Calculated properties

The reaction Si-O + H2S → Si-SH + H-O of one molecule with one Si-O bond in amorphous fluorinated silicon oxide (SiOF) with 7 at.% fluorine (simulation cell Si$_{36}$F$_{8}$O$_{68}$) (at one 1.59 Å bond picked as typical, with the attacked Si bonded to 1 F and 3 O, and the leaving O to 2 Si at an angle of 153° to the bond) was studied in r2SCAN+rVV10 (remark: the glass is a bond-switching model; rough, as the saddle's unstable mode wasn't resolved; the attacked bond doesn't fully break), where its zero-point correction to E$_{TS}$, with the free gas and the empty glass as reference equals 0.08 eV. The reaction Si-O + HCl → Si-Cl + H-O of one molecule with one Si-O bond in SiO$_{2}$ (amorphous, densified) (for one representative 1.63 Å Si–O bond, attacked Si coordinated by 4 O, leaving O by 2 Si, Si–O–Si angle 124°) was studied in r2SCAN+rVV10 (remark: the glass is a bond-switching model; the attacked bond doesn't fully break), where its zero-point correction to E$_{TS}$, with the free gas and the empty glass as reference equals 0.08 eV and its ZPE(products) − ZPE(free reactant molecule) − ZPE(empty glass) equals 0.17 eV.